Simulation summary

Within PBE0-D3(BJ)/SMD//B3LYP-D4 with no outer waters and a literature proton hydration energy, the aqueous equilibrium C7H6N2 ⇌ C7H5N2⁻ + H⁺ (ligand, in any protonation state: benzimidazole) (remark: the same calculation in ωB97M-V/SMD missed its lab check; the method's mean absolute error on like measurements is 3.8 log units) is found to have a pKa at 25 °C of 17.9. the loss of H⁺ from the neutral complex [VOF(OH)2] to give [VO2F(OH)]⁻ in water was studied in PBE0-D3(BJ)/SMD//B3LYP-D4 with no outer waters and a literature proton hydration energy (remark: the same calculation in ωB97M-V/SMD missed its lab check; the method's mean absolute error on like measurements is 4.1 log units), where its pKa at 25 °C equals 0.6.